[r2SCAN+rVV10] YHoSe2Br2 [Pmm2]: atomic volume = 30.3 Å3/atom
[r2SCAN + SOC] L21 AlNbCo2: orbital magnetic moment of cobalt with spins along the a axis = 0.031 Bohr magnetons, orbital magnetic moment of niobium with spins along the a axis = -0.004 Bohr magnetons
[r²SCAN] LaAlGe [P-6m2]: ωp = 2.31 eV, Fermi velocity vF (rms) = 4.91 ×10⁵ m/s, bulk resistivity × electron mean free path = 48.3 ×10⁻¹⁶ Ω m², minimum unscreened plasma frequency = 2.14 eV, Drude plasma energy (maximum over directions) = 2.39 eV, ρλ along the most favorable axis = 45.9 ×10⁻¹⁶ Ω m²
[r²SCAN] PtSc3C [Imma]: mean Bader basin volume V_Bader of Sc = 11.0 Å³, mean Bader basin volume V_Bader of Pt = 36.4 Å³, mean Bader basin volume V_Bader of C = 17.5 Å³
[r²SCAN] Ir2Co5 [C2/m]: elastic tensor component C44 = 153 GPa, elastic tensor component C55 = 93.8 GPa, elastic tensor component C66 = 141 GPa, elastic tensor component C15 = -39.7 GPa, elastic tensor component C25 = -4.2 GPa, elastic tensor component C35 = 38.1 GPa
[r²SCAN] Ni12IrGe3 [P4/mmm], 193Ir Mössbauer spectrum: Ir isomer shift relative to Ir metal = 0.97 mm/s
[r2SCAN+rVV10] VOF3 [P21/c]: modulus of rigidity = 20.0 GPa, modulus of elasticity in tension = 46.7 GPa, Poisson ratio (ν) = 0.17, density = 3.50 g/cc, bulk modulus of elasticity = 21.1 GPa, A^U = 1.1; vs experiment: VOF3 (phase not stated): density = 2.459 g/cm³ (293 K, pycnometry)
[HSE] VCuSrSe3 [P21/m]: theoretical smallest direct band-gap energy Eg,dir = 1.11 eV
[r²SCAN] AgAu2Zn [P4/mmm]: atomic volume = 16.5 Å3/atom
[r²SCAN] Ga2Ru3Sc3B [P-62m]: B-site Vzz = 0.02 ×10²¹ V/m²
[r²SCAN] Cd3Co2La4 [P2/m]: Co-site Vzz = 4.11 ×10²¹ V/m², asymmetry parameter of the electric field gradient at Co = 0.09, absolute value of the nuclear quadrupole coupling constant of cobalt = 41.8 MHz, highest-frequency Co NQR line = 8.95 MHz
[r2SCAN+U+rVV10] Cr2Mn4MgO12 [C2]: absolute value of the nuclear quadrupole coupling constant of chromium = 11.8 MHz, highest-frequency Cr NQR line = 5.97 MHz